Calculated properties

Task: estimate the r2SCAN result for MgCdZnTe3 (P63mc).
Answer: lattice constant a 4.500 Å, lattice constant c 22.27 Å, density 4.975 g/cm³ and mean distance to the nearest neighbour 2.730 Å

Task: estimate the PBEsol result for CuPt (Pmma).
Answer: volume 13.3 Å³/atom